Crystal  Space group  Case  Method  Remark  Result
the gas-phase dissociative electron attachment e⁻ + MeCH=NH → HCNH + CH3⁻  -  parent molecule: ethanimine  ωB97M-V//ωB97X-D3(BJ)  not checked against measurements  thermochemical reaction threshold ΔE(0 K) 3.79 eV
the reaction Ru(dmbd)(CO)2* → Ru(dmbd)(CO)* + CO* on Ru(10-11)  -  dmbd: 2,3-dimethylbutadiene  harmonic transition-state theory on rev-vdW-DF2  this method missed its lab check on barriers  lg(k_fwd/s⁻¹) at 200 °C 10.3; lg(k_fwd/s⁻¹) at 300 °C 10.9; lg(k_fwd/s⁻¹) at 400 °C 11.3; lg(k_rev/s⁻¹) at 300 °C, site-normalised, unit coverages 5.8
gas-phase reaction Ru(PhEt)(chd) → Ru(PhEt) + chd  -  PhEt: ethylbenzene, chd: 1,3-cyclohexadiene  a collision-limit estimate on ωB97M-V//PBE0-D3(BJ)  not checked against measurements; unsure, as CCSD(T) disagrees  log10 of the upper limit to the high-pressure-limit rate constant (s⁻¹) at 200 °C -16.3; log10 of the upper limit to the high-pressure-limit rate constant (s⁻¹) at 300 °C -9.8; log10 of the upper limit to the high-pressure-limit rate constant (s⁻¹) at 400 °C -5.3
CH3CCH(ads) on Ir(111)  -  -  detailed balance with unit sticking on r²SCAN+rVV10//rev-vdW-DF2  the same calculation in rev-vdW-DF2 missed its lab check on binding energies  common logarithm of the desorption rate coefficient k_des in s⁻¹ at 200 °C -17.7; common logarithm of the desorption rate coefficient k_des in s⁻¹ at 300 °C -11.6; common logarithm of the desorption rate coefficient k_des in s⁻¹ at 400 °C -7.3
H-terminated Si(001)-(2×1) except at the reaction site  -  reaction PH3(g) → PH2* + H* (dissociative adsorption) at the two atoms of one dimer (bare Si and bare Si), A = 2.36 nm² per surface cell  HSE06-D3(BJ)//r²SCAN+rVV10 with a ωB97M-V cluster correction  r2SCAN+rVV10 missed its lab check on barriers  transition-state energy relative to the adsorbed state 0.87 eV; TS energy vs. separated reactants -0.23 eV; reverse reaction barrier 2.31 eV
cobalt disilicide  Fm-3m, cubic  vacancy-mediated Cu diffusion, Co sublattice, paired with V_Co, rich limits at the elemental references or the onset of spontaneous vacancy formation, other compounds not considered  optB86b-vdW on r²SCAN geometries  the same calculation in r2SCAN missed its lab check; an upper bound; diffusion in real samples may be far faster  activation energy of diffusion with equilibrium vacancies, Co-rich 4.65 eV; activation energy of diffusion with equilibrium vacancies, Si-rich 3.31 eV
single Pt atom on freestanding monolayer h-BN with one B vacancy  -  -  RPBE on r²SCAN+rVV10 geometries  the same calculation in r2SCAN+rVV10 missed its lab check  Eb at the lowest-energy site, relative to the free atom (positive = bound) 6.34 eV; transition-state energy for penetration relative to the free atom -4.88 eV; energy change from an adatom on the pristine sheet to the most stable site -5.31 eV; ETS for penetration vs. adatom on the pristine sheet -3.86 eV
W-segregated Ru(0001)/TaN(0001) coincidence interface, with TaN in the WC prototype and Ta-terminated  -  Γ = 1/1.01 atoms/nm², 16:13 interface supercell, twisted by 13.9°, TaN lattice strained 2.2% and 2.2%  r2SCAN  this method missed its lab check; an idealized interface, with no sites tried inside the TaN; the host has moments that may be an artifact; the conductor would break within itself first  ΔW_sep per solute atom (Rice-Wang), solute on the Ru fracture surface, negative for embrittlement -0.34 eV; areal change in interface separation energy caused by the solute, solute left on the Ru surface -0.05 J m⁻²
α-quartz silicon dioxide  P3221, trigonal  C atom occupying an O lattice site, total spin moment of 1 μB in the -1 charge state and 0 μB in the -2 charge state  r²SCAN + one-dimensional multiphonon theory with HSE06 coupling  one vibration describes it poorly; other routes probably dominate; the repulsion is overstated; such values missed their lab check badly, and real capture can be far faster  electron-capture cross section of the -1 charge state at 300 K, direct multiphonon process 2.4e-24 cm²
dissociative ionization of gaseous SnCl2 into SnCl + Cl⁺ + 2 e⁻ by electron impact  -  -  r²SCAN-D4//ωB97X-D3(BJ)  not checked against measurements  thermochemical reaction threshold ΔE(0 K) 17.00 eV
amorphous 1:3:2 indium-gallium-zinc oxide  -  O atom (bonded to 2 In, 1 Ga and 1 Zn; 2.58 Å from the defect) at an O vacancy (charge 0; the missing O was bonded to 3 In and 1 Ga; nearest metals Ga at 1.7 Å, In at 2.2 Å, In at 2.5 Å, In at 2.6 Å and Zn at 3.1 Å)  HSE06 on r²SCAN geometries  such values missed their lab check; a learned potential made the glass  nuclear quadrupole coupling constant C_Q of ¹⁷O 3.61 MHz
gaseous InCl(NH2)⁺  -  singlet, cation of: amidochloroindium  ωB97X-D3(BJ)  -  Hirshfeld partial charge on indium 1.04 e; Hirshfeld partial charge on chlorine -0.04 e; Hirshfeld fragment charge of the amide (NH2) ligand 0.01 e
W  Im-3m  off-center C on W's site  LAK + defect scattering theory  spin-orbit coupling would change it  Δρ0/c in the dilute limit 17.5 μΩ cm per at.%
gas-phase reaction TaCl5(NHMe2) → TaCl5 + HNMe2  -  -  r²SCAN-D4//PBE0-D3(BJ)  not checked against measurements  bond dissociation enthalpy at 298 K 118.4 kJ/mol
binding of the C5H7O2⁻ anion to [Sn(H2O)5]²⁺ yielding [Sn(C5H7O2)(H2O)2]⁺ + 3 H2O in water  -  ligand, in any protonation state: acetylacetonate  ωB97M-V/SMD//B3LYP-D4 with no outer waters  this method missed its lab check; the method's mean absolute error on like measurements is 8.1 log units  log stability constant (log₁₀ K) at 25 °C 21.1; ΔG° of reaction at 25 °C -120.2 kJ/mol
γ-MoC  P-6m2  -  rev-vdW-DF2  not checked against measurements  Gibbs formation energy at 200 °C, harmonic phonons -0.206 eV atom⁻¹; Gibbs formation energy at 300 °C, harmonic phonons -0.203 eV atom⁻¹; Gibbs formation energy at 400 °C, harmonic phonons -0.201 eV atom⁻¹
a free-standing (010) film of 6 cation layers cut from polar orthorhombic (Pca21) Hf0.5Zr0.5O2  -  polar axis c, Hf and Zr in alternate planes, at -3% biaxial strain, bare  r²SCAN+rVV10  not checked against measurements  bulk-normalized polar displacement at the slab center (component along the bulk polarization) 90 %; magnitude of the in-plane cation off-centering relative to the anions at the slab center 0.305 Å; magnitude of the relative cation–anion displacement along the surface normal in the middle of the slab 0.000 Å
Si-N cleavage reaction in silicon nitride wet etching by aqueous HF2⁻ (model cluster Si(OH)3-NH2)  -  3 added explicit waters, c(etchant) = 1 mol/L, along the associative path  LC-ωPBE-D3(BJ)/SMD//B3LYP-D4  this method missed its lab check; the change with temperature is unreliable; ωB97M-V's Si-N barriers are far below those from measured etch rates  lg(k/s⁻¹) per bond from Eyring theory at 80 °C and c(etchant) = 1 mol/L 6.0
CH2CH* dissociation to C2H2* + H* at the (111) surface of rhodium  -  -  rev-vdW-DF2  this method missed its lab check  activation energy from the adsorbed reactant 0.22 eV
single missing O atom in a stack of monoclinic ZrO2(010) between two TiN(001) electrodes with 5.5 further O atoms per nm²  -  distance to the outermost electrode plane 9.7 Å, interface 2, in ZrO2 (monoclinic), coordination 4 Zr, sheet density 9.2×10¹³ cm⁻²  LAK  one site in one model; not checked against measurements  E_f(EF,electrode) relative to molecular O2 6.35 eV; E_scav of this O onto an interior N site of the electrode, that N pushed towards or into the interface (negative = favourable) 5.66 eV; O scavenging energy, site to pre-existing electrode N vacancy (negative if favorable) 1.62 eV; O transfer energy from this site to the nearer interface (negative = favourable) 4.40 eV
reaction [TiOF(OH)3]²⁻ + HF ⇌ [TiOF2(OH)2]²⁻ + H2O in aqueous solution  -  -  LC-ωPBE-D3(BJ)/SMD//B3LYP-D4 with no outer waters  not checked against measurements, and ωB97M-V/SMD's mean absolute error on binding constants is 8.1 log units  log_10 K (25 °C) 12.7
Ge  Fd-3m  interstitial Pt at the intrinsic stacking fault on (111), charge 0, relative to its lowest site in the bulk  r²SCAN (VASP)  not checked against measurements  site energy ΔE for 6-fold Ge coordination, 0.0 Å from the central plane of the planar defect -0.356 eV; site energy ΔE for 6-fold Ge coordination, 1.6 Å from the central plane of the planar defect (lower of 2 different values) -0.129 eV; site energy at 1.6 Å from the fault center with 6 Ge neighbors (higher of 2 distinct values) 0.523 eV; site energy ΔE for 6-fold Ge coordination, 3.2 Å from the central plane of the planar defect -0.154 eV; site energy ΔE for 6-fold Ge coordination, 13.1 Å from the central plane of the planar defect 0.013 eV
2H-MoS2  P63/mmc  Si on S's site, in the growth that favours it most, with chemical potentials relative to the elements of -0.59 eV for Si and -1.33 eV for S  r²SCAN+rVV10 with HSE06 band edges  the defect may not keep this charge in a larger cell; not checked against measurements  formation energy (charge +1, Fermi level at VBM) 3.33 eV
gas-phase reaction WOCl2 → WOCl + Cl  -  -  ωB97M-V//PBE0-D3(BJ)  a ground state's spin is unsure  ΔrH(298 K) 451.6 kJ/mol